DFT results

Crystal, Space group, System, Method, Remark, Result
"acetic acid adsorbed on AlN(0001), with OH on three in four of the top Al atoms and H2O on the rest", -, "molecular adsorbate, areal density 1.00 nm⁻²", HSE06-D3//r²SCAN+rVV10, "not checked against measurements; the slab has an unscreened polarization field; the surface is metastable, as it has a lower form; at best metastable, as a reacted form is lower in r2SCAN+rVV10", adsorption energy (negative if bound) -0.89 eV
the reaction HCOOH* → HCOO* + H* on Ru(0001) precovered with 2.9 CH2CHCH2 per nm², -, 1.02 nm² cell, r²SCAN+rVV10//rev-vdW-DF2, the same calculation in rev-vdW-DF2 missed its lab check on clean surfaces' barriers; any barrier to entering the layer is left out, energy of the transition state relative to the gas-phase reactant -0.86 eV
oxygen vacancy with incorporated nitrogen near the interface between amorphous Al2O3 and the amorphous InGa3Zn2O8 beneath it, -, 0.8 angstroms inside the InGa3Zn2O8 (amorphous) from interface 2, DFT-HSE06, one site in one model; the passivant doesn't stay bonded at the defect, "net spin moment (charge state +5) 0.00 μB; length of the N atom's shortest bond, to O (charge state +5) 1.224 Å; intrinsic atomic orbital (IAO) charge of the N atom (charge state +5) 0.38 e"
zircon-type ZrSiO4, -, "Zr-site Y paired with H in an interstitial position, in the q = 0 charge state", DFT-r2SCAN, -, Bader charge of O (mean over 3 atoms 3.0 Å from the defect's centre) -1.50 e; Bader charge of O (mean over 2 atoms 3.2 Å from the defect's centre) -1.50 e; Bader charge of O (one atom 3.3 Å from the defect's centre) -1.50 e; Bader charge of O (one atom 3.6 Å from the defect's centre) -1.49 e; Bader charge of O (one atom 3.7 Å from the defect's centre) -1.50 e
non-crystalline In–Ga–Zn oxide with [In]:[Ga]:[Zn] = 3:2:1, -, "Zn atom (neighbours O at 1.92, 1.95, 2.03, 2.05 and 2.37 Å; nearest metal Ga at 2.88 Å), pristine structure from quench run 8", HSE06 ΔSCF on r²SCAN geometries, not checked against measurements; a learned potential made the glass, core-level Zn 2p binding-energy shift (relative to its element's mean in the defect-free film) -0.12 eV
additional Br atom in a-Ti42Si8N50, -, "in one cell, at the most stable site, with nearby atoms Ti 2.53, Ti 2.61, Ti 2.65, N 2.80, Ti 2.81 Å away, without zero-point energy", RPBE on rescaled r²SCAN geometries, "not checked against measurements; the glass itself settled at a site, which makes this unsure; a cell of the glass isn't fully settled; a most stable site has a host atom moved to another place, and a lower one may have been missed; a learned potential made the glass", "solution energy at the most stable site (per atom, from Br2 gas) -0.77 eV"
Aurivillius-phase SrBi2Ta2O9, Cmc21, W on Sr's site, DD-RSH-CAM, -, "distance from the W atom to its nearest neighbour, O (charge +4) 1.71 Å; displacement of the W atom from the lattice site (charge +4) 0.73 Å; distance from the W atom to its nearest neighbour, O (charge +3) 1.72 Å; displacement of the W atom from the lattice site (charge +3) 0.67 Å; distance from the W atom to its nearest neighbour, O (charge +2) 1.99 Å; displacement of the W atom from the lattice site (charge +2) 0.96 Å"
"2×2 Si(111) (adatoms plus rest atoms), clean", -, "etch step CH3F(g) → CH3 (on 1 Si) + F (on 1 Si) (CH3F breaking its C-F bond), 1.54 nm² surface cell", transition-state theory on RPBE//r²SCAN+rVV10, not checked against measurements, "log10 of the rate of crossing the barrier in s⁻¹ (from the gas at 1 Torr, per free site, 25 °C) -12.0; log10 of the rate of crossing the barrier in s⁻¹ (from the gas at 1 Torr, per free site, 250 °C) -6.1; log10 of the rate of crossing the barrier in s⁻¹ (from the gas at 1 Torr, per free site, 600 °C) -2.7"
rutile SnO2, P42/mnm, "O-site N paired with O-site N, charge +1, spin 1/2, about C1 symmetry, nucleus: O with 3 Sn at 2.04 to 2.10 Å, 2.68 Å from the atom with the most spin", DD-PBE0 on HSE06 geometries, this charge is never the stable one, isotropic ¹⁷O hyperfine coupling a 5.02 MHz; axial ¹⁷O hyperfine coupling b (A∥ = a + 2b) -7.06 MHz; quadrupole coupling eQVzz/h of ¹⁷O 6.45 MHz; net spin on the atom (in its Voronoi cell) 0.036 electrons
alpha-Al2O3, R-3c, "Mo on Al's site, charge +1, spin 1, about C1 symmetry, nucleus: Al with 6 O at 1.85 to 1.97 Å, 3.29 Å from the atom with the most spin", r²SCAN on HSE06 geometries, the isotropic part lacks core polarization, isotropic ²⁷Al hyperfine coupling a 8.33 MHz; axial ²⁷Al hyperfine coupling b (A∥ = a + 2b) 0.89 MHz
decomposition of CoH(PF3)4* to CoH(PF3)3* + PF3* on H-covered Co/Si-terminated CoSi(100) at 10.2 H/nm², -, surface cell area 1.56 nm², RPBE//rev-vdW-DF2, "only an estimate, as no saddle converged", energy of the transition state relative to the gas-phase reactant 3.70 eV
gas-phase silylation Sc(Me-amd)Cp2 + Si2H6 → Sc(SiH3)Cp2 + SiH3N(C(CH3)(NCH3))(CH3), -, "Me-amd: N,N'-dimethylacetamidinate", ωB97M-V//ωB97X-D3(BJ), "not checked against measurements; the saddle lies below the separated products; part of the path wasn't followed, so the barrier may be higher", "activation enthalpy at 298 K (from separated reactants, singlet path) 84.2 kJ/mol"